First-principles data

* orthorhombic VWC [Pmn2<sub>1</sub>], uniaxial [100] strain of +0.8%: PBE calculated electronic band gap 0.00 eV
* orthorhombic CdZn<sub>4</sub>SSe<sub>4</sub> [Imm2]: PBE0@PBE calculated electronic band gap 2.89 eV
* rhombohedral strontium nitride chloride [R-3m]: HSE06@PBE calculated electronic band gap 3.02 eV
* orthorhombic HfSnO<sub>4</sub> [Cmmm], uniaxial [010] strain of -1.5%: HSE06@PBE calculated electronic band gap 3.95 eV
* hexagonal hafnium dioxide [P6<sub>2</sub>22]: HSE06@PBE calculated electronic band gap 6.03 eV [expt.: HfO2 (phase not stated): band gap 5.68 eV]
* orthorhombic indium(II) sulfide, initial structure: P21/c: HSE06@PBE calculated electronic band gap 1.51 eV [expt.: band gap 1.9 eV (orthorhombic)]
* CrSi2-type tantalum digermanide, (10-10)-plane biaxial strain: -1.5%: PBE calculated electronic band gap 0.00 eV [expt.: unstrained TaGe2 (C40, P6222): band gap 0 eV (a metal, no gap)]
* RbAsF6 [R-3]: HSE06@PBE calculated electronic band gap 7.55 eV